Calculated properties

Crystal & Case & Theory & Remark & Result \\
\hline
amorphous In-Ga oxide (In:Ga = 1:2) & O atom (of a hydroxyl; neighbours In at 2.13 Å (which has 6 O), In at 2.17 Å (6 O); H at 0.980 Å; 0.98 Å from the defect) at interstitial H (charge +1; as a hydroxyl; nearest metals Ga at 2.4 Å, In at 2.5 Å, Ga at 2.6 Å, In at 2.7 Å and Ga at 2.8 Å), 1 eV broadening, energy scale calibrated to ZnO's measured peak & LAK with a full core hole on r2SCAN geometries & not checked against measurements; a learned potential made the glass & peak cross-section of the O K-edge absorption (1st of 2 peaks) 1.21 Mb; peak cross-section of the O K-edge absorption (2nd of 2 peaks) 1.20 Mb \\
amorphous mixed oxide of indium, gallium and zinc in the atomic proportions 2:3:1 & O atom (neighbours Ga at 1.89 Å (which has 4 O), Zn at 2.11 Å (5 O), In at 2.19 Å (6 O), In at 2.43 Å (5 O)), pristine, quenched model 5, 1 eV broadening, energies calibrated against the measured ZnO peak & r2SCAN with a full core hole & not checked against measurements; a learned potential made the glass & peak cross-section of the O K-edge absorption (1st of 3 peaks) 0.90 Mb; peak cross-section of the O K-edge absorption (2nd of 3 peaks) 0.77 Mb; peak cross-section of the O K-edge absorption (3rd of 3 peaks) 0.65 Mb \\
amorphous In-Ga-Zn oxide (In:Ga:Zn = 3:2:1) & O atom (neighbours Ga at 1.79 Å (which has 4 O), Zn at 1.99 Å (5 O), In at 2.17 Å (6 O); 3.92 Å from the defect) at an O vacancy (charge 0; the missing O was bonded to 2 In, 1 Ga and 1 Zn; nearest metals In at 1.7 Å, Ga at 1.8 Å, Zn at 2.2 Å, In at 2.4 Å and In at 3.4 Å), 1 eV broadening, energy scale calibrated to ZnO's measured peak & r2SCAN with a full core hole & not checked against measurements; a learned potential made the glass & peak cross-section of the O K-edge absorption (1st of 3 peaks) 0.88 Mb; peak cross-section of the O K-edge absorption (2nd of 3 peaks) 0.83 Mb; peak cross-section of the O K-edge absorption (3rd of 3 peaks) 0.65 Mb \\
amorphous mixed oxide of indium, gallium and zinc in the atomic proportions 3:1:2 & O atom (neighbours Zn at 2.04 Å (which has 5 O), In at 2.06 Å (6 O), In at 2.13 Å (6 O), Ga at 2.25 Å (5 O)), pristine, quenched model 7, 1 eV broadening, energies calibrated against the measured ZnO peak & LAK with a full core hole on r2SCAN geometries & not checked against measurements; a learned potential made the glass & peak cross-section of the O K-edge absorption (1st of 4 peaks) 0.68 Mb; peak cross-section of the O K-edge absorption (2nd of 4 peaks) 0.78 Mb; peak cross-section of the O K-edge absorption (3rd of 4 peaks) 0.85 Mb; peak cross-section of the O K-edge absorption (4th of 4 peaks) 0.63 Mb \\
amorphous In-Ga-Zn oxide (In:Ga:Zn = 1:3:6) & O atom (neighbours Ga at 1.84 Å (which has 4 O), Zn at 1.96 Å (4 O), In at 2.16 Å (5 O)), defect-free, quenched sample 7, 1 eV broadening, energy scale calibrated to ZnO's measured peak & r2SCAN with a full core hole & not checked against measurements; a learned potential made the glass & peak cross-section of the O K-edge absorption (1st of 2 peaks) 1.11 Mb; peak cross-section of the O K-edge absorption (2nd of 2 peaks) 0.97 Mb \\
amorphous In-Ga oxide (In:Ga = 1:5) & O atom (neighbours Ga at 1.84 Å (which has 4 O), Ga at 1.89 Å (4 O), In at 2.10 Å (6 O)), defect-free, quenched sample 2, 1 eV broadening, energy scale calibrated to ZnO's measured peak & r2SCAN with a full core hole & not checked against measurements; a learned potential made the glass & peak cross-section of the O K-edge absorption (1st of 3 peaks) 1.07 Mb; peak cross-section of the O K-edge absorption (2nd of 3 peaks) 0.91 Mb; peak cross-section of the O K-edge absorption (3rd of 3 peaks) 0.41 Mb \\
InGaZnO$_{4}$ quenched into the amorphous state at 270 K ps⁻¹ & O atom (neighbours Zn at 1.93 Å (which has 4 O), Zn at 2.09 Å (4 O), In at 2.18 Å (4 O), In at 2.23 Å (6 O); 3.15 Å from the defect) at an O vacancy (charge 0; the missing O was bonded to 2 In and 1 Ga; nearest metals In at 1.7 Å, In at 1.8 Å, Ga at 2.4 Å, Ga at 3.5 Å and In at 3.7 Å), convolved with a 1 eV broadening function, energies calibrated on the observed peak of ZnO & r2SCAN with a full core hole & not checked against measurements; a learned potential made the glass; includes a lasting rearrangement of the glass & peak cross-section of the O K-edge absorption (1st of 4 peaks) 0.92 Mb; peak cross-section of the O K-edge absorption (2nd of 4 peaks) 0.68 Mb; peak cross-section of the O K-edge absorption (3rd of 4 peaks) 0.58 Mb; peak cross-section of the O K-edge absorption (4th of 4 peaks) 0.38 Mb \\
amorphous gallium-zinc oxide (5:1 Ga:Zn) & O atom (neighbours Ga at 1.85 Å (which has 4 O), Ga at 1.90 Å (4 O), Ga at 1.94 Å (3 O); 2.88 Å from the defect) at an O vacancy (charge 0; the missing O was bonded to 2 Ga and 1 Zn; nearest metals Ga at 1.6 Å, Ga at 1.7 Å, Zn at 2.6 Å, Ga at 3.0 Å and Ga at 3.3 Å), convolved with a 1 eV broadening function, energies calibrated on the observed peak of ZnO & LAK with a full core hole on r2SCAN geometries & not checked against measurements; a learned potential made the glass & peak cross-section of the O K-edge absorption (the only peak) 1.60 Mb \\
amorphous mixed oxide of indium, gallium and zinc in the atomic proportions 1:1:2 & O atom (neighbours Ga at 1.79 Å (which has 4 O), Zn at 1.97 Å (4 O), In at 2.06 Å (5 O); 2.7 Å from the defect) at an O vacancy (charge +2; the missing O was bonded to 2 Ga and 1 Zn; nearest metals Zn at 2.6 Å, Ga at 2.9 Å, Ga at 3.0 Å, Zn at 3.1 Å and Zn at 3.2 Å), convolved with a 1 eV broadening function, energies calibrated on the observed peak of ZnO & r2SCAN with half a core hole & not checked against measurements; a learned potential made the glass; includes a lasting rearrangement of the glass & peak cross-section of the O K-edge absorption (1st of 3 peaks) 1.16 Mb; peak cross-section of the O K-edge absorption (2nd of 3 peaks) 0.44 Mb; peak cross-section of the O K-edge absorption (3rd of 3 peaks) 0.49 Mb \\
amorphous indium-gallium oxide (1:1 In:Ga) & O atom (neighbours In at 2.04 Å (which has 5 O), In at 2.10 Å (6 O), In at 2.11 Å (6 O)), pristine, quenched model 5, 1 eV broadening, energies calibrated against the measured ZnO peak & r2SCAN with half a core hole & not checked against measurements; a learned potential made the glass & peak cross-section of the O K-edge absorption (1st of 2 peaks) 0.79 Mb; peak cross-section of the O K-edge absorption (2nd of 2 peaks) 1.38 Mb \\
amorphous mixed oxide of indium, gallium and zinc in the atomic proportions 2:1:3 & O atom (neighbours Ga at 1.79 Å (which has 4 O), In at 2.15 Å (6 O), In at 2.16 Å (6 O); 3.67 Å from the defect) at an O vacancy (charge 0; the missing O was bonded to 1 In and 2 Zn; nearest metals In at 1.2 Å, Zn at 2.3 Å, Zn at 2.4 Å, In at 3.0 Å and Zn at 3.1 Å), convolved with a 1 eV broadening function, energies calibrated on the observed peak of ZnO & r2SCAN with a full core hole & not checked against measurements; a learned potential made the glass; includes a lasting rearrangement of the glass & peak cross-section of the O K-edge absorption (1st of 3 peaks) 0.98 Mb; peak cross-section of the O K-edge absorption (2nd of 3 peaks) 0.77 Mb; peak cross-section of the O K-edge absorption (3rd of 3 peaks) 0.81 Mb \\
amorphous mixed oxide of indium, gallium and zinc in the atomic proportions 1:4:1 & O atom (neighbours Ga at 1.84 Å (which has 4 O), Ga at 1.87 Å (4 O), Ga at 2.13 Å (6 O)), pristine, quenched model 8, 1 eV broadening, energies calibrated against the measured ZnO peak & r2SCAN with a full core hole & not checked against measurements; a learned potential made the glass & peak cross-section of the O K-edge absorption (1st of 4 peaks) 1.19 Mb; peak cross-section of the O K-edge absorption (2nd of 4 peaks) 0.83 Mb; peak cross-section of the O K-edge absorption (3rd of 4 peaks) 0.69 Mb; peak cross-section of the O K-edge absorption (4th of 4 peaks) 0.38 Mb \\
amorphous mixed oxide of indium, gallium and zinc in the atomic proportions 3:1:1 & O atom (neighbours Ga at 1.82 Å (which has 5 O), Zn at 1.95 Å (5 O), In at 2.21 Å (6 O)), pristine, quenched model 7, 1 eV broadening, energies calibrated against the measured ZnO peak & r2SCAN with half a core hole & not checked against measurements; a learned potential made the glass & peak cross-section of the O K-edge absorption (1st of 3 peaks) 1.32 Mb; peak cross-section of the O K-edge absorption (2nd of 3 peaks) 0.76 Mb; peak cross-section of the O K-edge absorption (3rd of 3 peaks) 0.77 Mb \\
amorphous Ga-Zn oxide (Ga:Zn = 1:2) & O atom (of a hydroxyl; neighbours Ga at 1.92 Å (which has 4 O), Zn at 2.08 Å (4 O), Zn at 2.22 Å (5 O); H at 0.970 Å; 0.97 Å from the defect) at interstitial H (charge +1; as a hydroxyl; nearest metals Ga at 2.4 Å, Zn at 2.5 Å, Zn at 2.6 Å, Ga at 2.8 Å and Zn at 3.1 Å), 1 eV broadening, energy scale calibrated to ZnO's measured peak & LAK with a full core hole on r2SCAN geometries & not checked against measurements; a learned potential made the glass & peak cross-section of the O K-edge absorption (the only peak) 1.56 Mb \\
amorphous indium-gallium oxide (3:1 In:Ga) & O atom (neighbours Ga at 1.81 Å (which has 4 O), In at 2.09 Å (6 O), In at 2.13 Å (5 O)), pristine, quenched model 6, 1 eV broadening, energies calibrated against the measured ZnO peak & r2SCAN with half a core hole & not checked against measurements; a learned potential made the glass & peak cross-section of the O K-edge absorption (1st of 5 peaks) 1.18 Mb; peak cross-section of the O K-edge absorption (2nd of 5 peaks) 0.88 Mb; peak cross-section of the O K-edge absorption (3rd of 5 peaks) 0.99 Mb; peak cross-section of the O K-edge absorption (4th of 5 peaks) 0.64 Mb; peak cross-section of the O K-edge absorption (5th of 5 peaks) 0.54 Mb \\
amorphous In-Zn oxide (In:Zn = 2:1) & O atom (neighbours Zn at 1.93 Å (which has 4 O), Zn at 1.96 Å (5 O), In at 2.01 Å (5 O), Zn at 2.07 Å (5 O)), defect-free, quenched sample 2, 1 eV broadening, energy scale calibrated to ZnO's measured peak & LAK with a full core hole on r2SCAN geometries & not checked against measurements; a learned potential made the glass & peak cross-section of the O K-edge absorption (1st of 3 peaks) 0.96 Mb; peak cross-section of the O K-edge absorption (2nd of 3 peaks) 0.80 Mb; peak cross-section of the O K-edge absorption (3rd of 3 peaks) 0.41 Mb \\
amorphous gallium-zinc oxide (1:5 Ga:Zn) & O atom (neighbours Ga at 1.85 Å (which has 4 O), Zn at 1.91 Å (4 O), Zn at 1.98 Å (3 O); 2.44 Å from the defect) at an O vacancy (charge 0; the missing O was bonded to 1 Ga and 3 Zn; nearest metals Zn at 1.3 Å, Zn at 1.6 Å, Zn at 1.8 Å, Ga at 2.3 Å and Zn at 3.3 Å), convolved with a 1 eV broadening function, energies calibrated on the observed peak of ZnO & r2SCAN with half a core hole & not checked against measurements; a learned potential made the glass & peak cross-section of the O K-edge absorption (1st of 2 peaks) 1.24 Mb; peak cross-section of the O K-edge absorption (2nd of 2 peaks) 0.52 Mb \\
amorphous In-Zn oxide (In:Zn = 1:2) & O atom (neighbours Zn at 2.00 Å (which has 4 O), In at 2.09 Å (5 O), In at 2.21 Å (6 O), Zn at 2.33 Å (5 O)), defect-free, quenched sample 1, 1 eV broadening, energy scale calibrated to ZnO's measured peak & r2SCAN with a full core hole & not checked against measurements; a learned potential made the glass & peak cross-section of the O K-edge absorption (1st of 4 peaks) 0.99 Mb; peak cross-section of the O K-edge absorption (2nd of 4 peaks) 0.72 Mb; peak cross-section of the O K-edge absorption (3rd of 4 peaks) 0.70 Mb; peak cross-section of the O K-edge absorption (4th of 4 peaks) 0.40 Mb \\
amorphous mixed oxide of indium, gallium and zinc in the atomic proportions 5:1:3 & O atom (neighbours In at 2.07 Å (which has 5 O), In at 2.18 Å (6 O), In at 2.23 Å (5 O), In at 2.47 Å (6 O)), pristine, quenched model 6, 1 eV broadening, energies calibrated against the measured ZnO peak & r2SCAN with a full core hole & not checked against measurements; a learned potential made the glass & peak cross-section of the O K-edge absorption (1st of 4 peaks) 0.91 Mb; peak cross-section of the O K-edge absorption (2nd of 4 peaks) 0.70 Mb; peak cross-section of the O K-edge absorption (3rd of 4 peaks) 0.72 Mb; peak cross-section of the O K-edge absorption (4th of 4 peaks) 0.38 Mb \\
amorphous In$_{2}$O$_{3}$ (a-In$_{2}$O$_{3}$) & O atom (neighbours In at 2.06 Å (which has 4 O), In at 2.10 Å (5 O), In at 2.21 Å (6 O); 2.65 Å from the defect) at an O vacancy (charge +2; the missing O was bonded to 3 In; nearest metals In at 2.1 Å, In at 2.2 Å, In at 2.5 Å, In at 3.4 Å and In at 3.8 Å), convolved with a 1 eV broadening function, energies calibrated on the observed peak of ZnO & r2SCAN with half a core hole & not checked against measurements; a learned potential made the glass & peak cross-section of the O K-edge absorption (1st of 2 peaks) 1.22 Mb; peak cross-section of the O K-edge absorption (2nd of 2 peaks) 0.74 Mb \\
amorphous indium-zinc oxide (1:5 In:Zn) & O atom (neighbours Zn at 1.91 Å (which has 4 O), Zn at 1.96 Å (3 O), Zn at 2.03 Å (4 O), In at 2.16 Å (5 O); 2.51 Å from the defect) at an O vacancy (charge 0; the missing O was bonded to 1 In and 3 Zn; nearest metals Zn at 1.7 Å, Zn at 1.7 Å, Zn at 1.7 Å, In at 2.5 Å and In at 3.4 Å), convolved with a 1 eV broadening function, energies calibrated on the observed peak of ZnO & LAK with a full core hole on r2SCAN geometries & not checked against measurements; a learned potential made the glass & peak cross-section of the O K-edge absorption (1st of 2 peaks) 0.91 Mb; peak cross-section of the O K-edge absorption (2nd of 2 peaks) 0.99 Mb \\
amorphous Ga-Zn oxide (Ga:Zn = 2:1) & O atom (neighbours Ga at 1.82 Å (which has 4 O), Zn at 1.87 Å (4 O), Zn at 1.93 Å (4 O)), defect-free, quenched sample 7, 1 eV broadening, energy scale calibrated to ZnO's measured peak & LAK with a full core hole on r2SCAN geometries & not checked against measurements; a learned potential made the glass & peak cross-section of the O K-edge absorption (1st of 2 peaks) 1.32 Mb; peak cross-section of the O K-edge absorption (2nd of 2 peaks) 0.82 Mb \\
amorphous mixed oxide of indium, gallium and zinc in the atomic proportions 5:1:6 & O atom (neighbours Zn at 1.96 Å (which has 4 O), Zn at 1.98 Å (4 O), Zn at 2.03 Å (4 O), In at 2.20 Å (5 O); 2.44 Å from the defect) at an O vacancy (charge 0; the missing O was bonded to 2 In and 2 Zn; nearest metals In at 1.6 Å, In at 1.9 Å, Zn at 2.3 Å, Zn at 2.7 Å and Zn at 2.9 Å), convolved with a 1 eV broadening function, energies calibrated on the observed peak of ZnO & LAK with a full core hole on r2SCAN geometries & not checked against measurements; a learned potential made the glass & peak cross-section of the O K-edge absorption (the only peak) 1.26 Mb \\
amorphous indium-gallium oxide (2:1 In:Ga) & O atom (of a hydroxyl; neighbours Ga at 1.91 Å (which has 5 O), In at 2.32 Å (6 O); H at 0.973 Å; 0.97 Å from the defect) at interstitial H (charge +1; as a hydroxyl; nearest metals Ga at 2.4 Å, In at 2.7 Å, Ga at 2.8 Å, Ga at 3.0 Å and In at 3.2 Å), convolved with a 1 eV broadening function, energies calibrated on the observed peak of ZnO & r2SCAN with a full core hole & not checked against measurements; a learned potential made the glass & peak cross-section of the O K-edge absorption (1st of 2 peaks) 1.76 Mb; peak cross-section of the O K-edge absorption (2nd of 2 peaks) 0.83 Mb \\
amorphous In-Zn oxide (In:Zn = 1:3) & O atom (of a hydroxyl; neighbours Zn at 1.91 Å (which has 4 O), In at 2.16 Å (5 O), In at 2.17 Å (6 O); H at 1.073 Å; 1.07 Å from the defect) at interstitial H (charge +1; as a hydroxyl; nearest metals Zn at 2.4 Å, Zn at 2.5 Å, In at 2.6 Å, In at 2.7 Å and In at 2.7 Å), 1 eV broadening, energy scale calibrated to ZnO's measured peak & LAK with a full core hole on r2SCAN geometries & not checked against measurements; a learned potential made the glass & peak cross-section of the O K-edge absorption (1st of 2 peaks) 0.77 Mb; peak cross-section of the O K-edge absorption (2nd of 2 peaks) 1.37 Mb \\
amorphous indium-zinc oxide (1:1 In:Zn) & O atom (neighbours Zn at 1.89 Å (which has 4 O), Zn at 1.96 Å (4 O), In at 2.11 Å (5 O)), pristine, quenched model 7, 1 eV broadening, energies calibrated against the measured ZnO peak & r2SCAN with half a core hole & not checked against measurements; a learned potential made the glass & peak cross-section of the O K-edge absorption (1st of 2 peaks) 1.00 Mb; peak cross-section of the O K-edge absorption (2nd of 2 peaks) 0.52 Mb \\
amorphous In-Ga-Zn oxide (In:Ga:Zn = 2:1:1) & O atom (neighbours Zn at 1.95 Å (which has 4 O), In at 2.16 Å (6 O), In at 2.18 Å (6 O), In at 2.24 Å (5 O)), defect-free, quenched sample 6, 1 eV broadening, energy scale calibrated to ZnO's measured peak & LAK with a full core hole on r2SCAN geometries & not checked against measurements; a learned potential made the glass & peak cross-section of the O K-edge absorption (1st of 4 peaks) 0.90 Mb; peak cross-section of the O K-edge absorption (2nd of 4 peaks) 0.81 Mb; peak cross-section of the O K-edge absorption (3rd of 4 peaks) 0.66 Mb; peak cross-section of the O K-edge absorption (4th of 4 peaks) 0.35 Mb \\